First-principles data

formula, system, method, remark, result
clean TiN(100), "reaction [C2F3O2]* + Ru(tmm)(CO)3 → [C2F3O2]Ru(tmm)(CO)2* + CO (Ru(tmm)(CO)3 = tricarbonyl(trimethylenemethane)ruthenium) at a full inhibitor layer of CF3COOH (bound by CF3COOH → C2O2F3* + ½ H2; 5.6 per nm²), in-plane cell area 1.78 nm²", optB88-vdW//r2SCAN+rVV10, "not checked against measurements; from a constrained structure, not a true saddle; its electronic state is in doubt", surface reaction barrier starting from the adsorbed state 7.80 eV
a-SiO2 with Si-CH3 species at an areal density of 4.1 nm⁻², "etch step (*O)3Si(CH3) + HCl(g) → (*O)2SiCl(CH3) + *OH (HCl breaking the Si-O back bond), reaction site: Si, initial bonds to O: 1.61, 1.64 and 1.66 Å, to C: 1.84 Å, bond broken: 1.66 Å, cell area: 1.45 nm²", rev-vdW-DF2//r2SCAN+rVV10, r2SCAN+rVV10 missed its lab check on barriers; may include the release of crowding strain; one patch of a glass that a learned potential made; one site of one small amorphous model, E_act (adsorbed reactants → TS) 1.33 eV; TS energy relative to isolated reactants 0.96 eV; activation energy of the reverse reaction 2.00 eV
clean wurtzite ZnO(10-10) surface, "ligand transfer O* + CF4 → O-CF3* + F*, which hands F to a top Zn atom (originally bonded to 3 O), 1.34 nm² slab cell", rev-vdW-DF2//r2SCAN+rVV10, not checked against measurements, "E(TS) − E(adsorbed state) 2.03 eV; transition state energy with respect to the separated reactants 1.83 eV; Ea,rev 3.25 eV; maximum energy climb along the reaction path, from any state to a later one 2.03 eV"
"2×1-reconstructed silicon (100) surface with each dimer capped by one NH2 and one H, every NH2 at the same end along the row", "reaction NH2* + aniline → NHPh* + NH3 (surface group's replacement), A_cell = 1.18 nm²", rev-vdW-DF2//r2SCAN+rVV10, not checked against measurements, E_act (adsorbed reactants → TS) 1.30 eV; TS energy relative to isolated reactants 0.69 eV; reverse barrier height measured from the adsorbed product state 1.26 eV; overall energy barrier including desorption (largest rise from any state to a subsequent one) 1.30 eV
InF3(01-12), "ligand transfer F* + GeCl4 → Cl* + GeFCl3, which hands Cl to a top In atom (originally bonded to 6 F), 1.17 nm² cell", RPBE//r2SCAN+rVV10, r2SCAN+rVV10 missed its lab check on barriers; this method's largest rise lies between other states, "E(TS) − E(adsorbed state) -0.18 eV; transition state energy with respect to the separated reactants 0.68 eV; activation energy of the reverse reaction, measured from the adsorbed products 0.27 eV; overall barrier including desorption (largest rise from any state to a later one) 0.87 eV"
clean (0001) facet of Ru, "reaction C4H7O* + H2 → butanal + H* at a full inhibitor layer of butanal (bound by butanal → C4H7O* + ½ H2; 3.8 per nm²), in-plane cell area 1.57 nm²", RPBE//r2SCAN+rVV10, r2SCAN+rVV10 missed its lab check on layers' densities and losses; includes a rearrangement of the surface; the adsorbed molecule has a nearly broken bond, surface reaction barrier starting from the adsorbed state 0.06 eV
α-AlF3(01-12) at its fivefold site, "ligand transfer F* + AlCl3 → Cl* + AlFCl2, which hands Cl to a top Al atom (originally bonded to 5 F), 1.92 nm² cell", ωB97M-V//r2SCAN+rVV10, r2SCAN+rVV10 missed its lab check on barriers; no saddle was found; the ligand ends on another atom, E(TS) − E(adsorbed state) 2.88 eV
pristine β-Si3N4(10-10), "etch step *NH + HBr(g) → Br (on 1 Si) + *NH-H (HBr splitting its H-Br bond; once the site has reacted with 1 HBr), A_cell = 1.32 nm²", HSE06-D3(BJ)//r2SCAN+rVV10, not checked against measurements; a barrierless path may exist, E_act (adsorbed reactants → TS) 0.07 eV; TS energy relative to isolated reactants -0.47 eV
amorphous HfO2 with 6.7 F/nm², "etch step *HfF5 + *O + HF(g) + HF(g) → *HfF5-F + *O-H + HF(g) (HF splitting its H-F bond over HfF5 and O, with a second HF as the proton's relay), at a site where one Hf atom starts bonded to F at 1.89, F at 2.06, F at 2.09, F at 2.15, F at 2.16, O at 1.96 Å, 1.19 nm² cell", r2SCAN+rVV10, "not checked against measurements; one patch of a glass that a learned potential made; one site of one small amorphous model; the barrier may be largely the molecule's release from another site; the surface is metastable, as it has a lower form", E(TS) − E(adsorbed state) 0.52 eV; transition state energy with respect to the separated reactants -1.01 eV; reverse barrier from an intermediate 0.66 eV
H-covered diamond(001)-2×1, "reaction H(g) + H* → H2(g) (abstraction by a radical) at a surface C atom, in-plane supercell area 1.01 nm²", HSE06-D3(BJ)//r2SCAN+rVV10, r2SCAN+rVV10 missed its lab check on barriers, barrier height referenced to the adsorbed state 0.24 eV; ETS relative to separated reactants 0.25 eV; reverse reaction barrier relative to the adsorbed product state 0.22 eV; overall energy barrier including desorption (largest rise from any state to a later one) 0.25 eV
hydrogen-covered germanium (001) 2×1 surface, "reaction SiH2Cl2(g) + H* → SiH2Cl* + HCl(g) (exchange with a surface group; the two bonds swap partners) at a surface Ge atom, in-plane supercell area 2.56 nm²", r2SCAN+rVV10, not checked against measurements, barrier height referenced to the adsorbed state 1.67 eV; ETS relative to separated reactants 1.38 eV; reverse reaction barrier relative to the adsorbed product state 1.10 eV; overall energy barrier including desorption (largest rise from any state to a later one) 1.67 eV
"4H-SiC(0001), with one H on each top Si atom", "reaction Si-H* + MoOCl4 → Si-MoOCl3* + HCl, 0.98 nm² cell", optB88-vdW//r2SCAN+rVV10, r2SCAN+rVV10 missed its lab check on barriers; a lower path may exist; a spin crossing wasn't calculated; an electron probably moves on adsorption; on the hexagonally stacked one of this polytype's two terraces, surface reaction barrier starting from the adsorbed state 2.57 eV
bare Mo(110), "etch step SF6(g) → 4 F (each on 3 Mo) + SF2 (on 2 Mo) (SF6 breaking its S-F bond), 1.12 nm² cell", RPBE//r2SCAN+rVV10, not checked against measurements, "E(TS) − E(adsorbed state) 0.20 eV; transition state energy with respect to the separated reactants 0.38 eV; Ea,rev 8.07 eV; maximum energy climb along the reaction path, from any state to a later one 0.38 eV"
amorphous Al2O3 with 7.2 OH/nm², "reaction C3H9OSi* + H* → C3H10OSi at a full inhibitor layer of hexamethyldisilazane (bound by SiMe3(NHSiMe3) + H* → SiC3H9* + SiC3H11N; 2.7 per nm²), in-plane cell area 1.11 nm²", ωB97M-V//r2SCAN+rVV10, r2SCAN+rVV10 missed its lab check on layers' densities and losses; one patch of a glass that a learned potential made; the slab has a lower form, "Ea 0.55 eV; reaction energy before product desorption 0.30 eV; overall reaction energy to the desorbed, non-interacting products 1.49 eV; energy required to desorb the gaseous product 1.19 eV"
"clean Si(001)-2×1, with its top layer of Ge", "reaction In (adatom) + Ge (top layer) → In (top layer) + Ge (adatom) (an adatom's exchange into the top layer), 2.36 nm² cell", HSE06-D3(BJ)//r2SCAN+rVV10, not checked against measurements; its electronic state is in doubt, Ea 1.74 eV; reverse reaction barrier 0.51 eV
clean GaN(000-1) surface with gallium adatoms in a (2×2) arrangement, "reaction N2H4(g) → NH2* + NH2* (dissociative adsorption; NH2 goes to the N rest atom and NH2 to the Ga adatom) at an adatom and the nearest rest atom (bare Ga and bare N), in-plane supercell area 1.05 nm²", HSE06-D3(BJ)//r2SCAN+rVV10, r2SCAN+rVV10 missed its lab check on barriers, barrier height referenced to the adsorbed state 1.57 eV; ETS relative to separated reactants -0.33 eV; reverse reaction barrier 2.73 eV
amorphous Ta2O5 with 4.7 OH/nm², "reaction O-[C3H9Si]* + Ru(EtCp)2 → O-Ru(EtCp)* + [C3H9Si]EtCp (Ru(EtCp)2 = bis(ethylcyclopentadienyl)ruthenium) at a full inhibitor layer of (dimethylamino)trimethylsilane (bound by SiMe3(NMe2) + H* → SiC3H9* + C2H7N; 3.9 per nm²), in-plane cell area 1.27 nm²", optB88-vdW//r2SCAN+rVV10, "not checked against measurements; crowded by its periodic images; from a constrained structure, not a true saddle; one patch of a glass that a learned potential made; the slab has a lower form", surface reaction barrier starting from the adsorbed state 6.65 eV
H-covered AlN(0001), "reaction AlCl3(g) + H* → AlCl2* + HCl(g) (exchange with a surface group; the molecule's Cl atom bonds to the surface group's H atom, and the rest of the molecule stays on the surface) at a surface Al atom, H on three top atoms in four, 1.00 nm² cell", ωB97M-V//r2SCAN+rVV10, not checked against measurements; a higher saddle may lie on the way; a lower path may exist; the barrier may be largely the molecule's release from another site, barrier height referenced to the adsorbed state 3.21 eV; ETS relative to separated reactants 0.07 eV; reverse reaction barrier relative to the adsorbed product state 0.72 eV
clean (111) facet of Cu, "reaction AlMe2(OiPr) → C5H12AlO* + H* (by C-H scission; AlMe2(OiPr) = isopropoxodimethylaluminium), in-plane cell area 0.88 nm²", optB88-vdW//r2SCAN+rVV10, r2SCAN+rVV10 missed its lab check on barriers, surface reaction barrier starting from the adsorbed state 0.85 eV; ETS relative to the separated reactants -0.43 eV
"hydroxylated bixbyite Y2O3(111), with 3.1 bridging OH per nm²", "reaction O-H* + SiMe3(NMe2) → O-SiMe3* + HNMe2 (first ligand exchange), 1.94 nm² cell", RPBE//r2SCAN+rVV10, r2SCAN+rVV10 missed its lab check on barriers, barrier height referenced to the adsorbed state 1.66 eV; ETS relative to separated reactants 1.88 eV; reverse reaction barrier relative to the adsorbed product state 2.50 eV; overall energy barrier including desorption (largest rise from any state to a later one) 1.88 eV
Cl-covered Si(001)-2×1, "reaction BH3(g) + Cl* → BH2* + HCl(g) (exchange with a surface group; the two bonds swap partners) at a surface Ge atom next to Si, 2.36 nm² cell", RPBE//r2SCAN+rVV10, not checked against measurements, E_act (adsorbed reactants → TS) 1.97 eV; TS energy relative to isolated reactants 2.10 eV; reverse barrier height measured from the adsorbed product state 1.66 eV; overall energy barrier including desorption (largest rise from any state to a subsequent one) 2.10 eV
glassy TiO2, "reaction Ti-O + HF → Ti-F + H-O of one molecule with one Ti-O bond, for the bond with the lowest-energy transition state found", PBE0-D3(BJ) on r2SCAN+rVV10 geometries, "barely checked against measurements; a learned potential made the glass; probably about 0.2 eV too low, to judge by coupled cluster on molecules; the search is unsure in glasses with a metal; the molecule may have easier ways to react; the attacked bond doesn't fully break; includes the molecule's move from another atom, where it may react more easily", E_act with respect to the molecule's most favorable state next to the bond 0.17 eV
"hydroxylated monoclinic ZrO2(-111), with 4.5 bridging OH per nm², carrying the product of O-H* + MoO2Cl2 → O-MoO2Cl* + HCl", "reaction MoO2Cl* + H2 → (MoO2Cl·H2)* (with its H-H bond parted), in-plane cell area 1.33 nm²", ωB97M-V//r2SCAN+rVV10, not checked against measurements; the precursor's own reaction is doubtful, surface reaction barrier starting from the adsorbed state 1.89 eV; ETS relative to the separated reactants 1.68 eV
otherwise adsorbate-free Si(001) 2×1 surface with one P atom in the subsurface directly under the adsorption site, "reaction H* + H* → H2(g) (recombinative desorption) at neighbouring atoms of two dimers in one row (Si-H and Si-H), in-plane supercell area 2.36 nm²", r2SCAN+rVV10, this method missed its lab check on barriers; a bare dimer is flat rather than buckled in some state; its electronic state is in doubt, Ea 2.42 eV; reverse reaction barrier relative to the adsorbed product state 0.19 eV
clean GaN(10-10), "reaction Si (adatom) + Ga (top layer) → Si (top layer) + Ga (adatom) (an adatom's exchange into the top layer), 1.32 nm² cell", RPBE//r2SCAN+rVV10, not checked against measurements, Ea 0.80 eV; reverse reaction barrier 2.55 eV
"hydroxylated (010) surface of β-Ga2O3 with terminal and bridging OH densities of 5.8 and 5.8 nm⁻², respectively", "reaction O-H* + MgCp2 → O-Mg(C5H5)* + CpH (first ligand exchange), in-plane supercell area 1.37 nm²", r2SCAN+rVV10, this method missed its lab check on barriers; a higher saddle may lie on the way, barrier height referenced to the adsorbed state 0.25 eV; ETS relative to separated reactants -1.43 eV; reverse reaction barrier relative to the adsorbed product state 0.61 eV; overall energy barrier including desorption (largest rise from any state to a later one) 0.75 eV